DFT results

Crystal	Symmetry	Theory	Remark	Mixing enthalpy with respect to R-3m Ba3Sc4O9 and R-3m Pb3Sc4O9 [meV atom⁻¹]
rhombohedral Ba2PbSc4O9	R-3m, #166	r2SCAN	doubtful: the cell and its end members may not have kept one structure	29.12
rhombohedral BaPb2Sc4O9	R-3m, #166	r2SCAN	doubtful: the cell and its end members may not have kept one structure	-32.05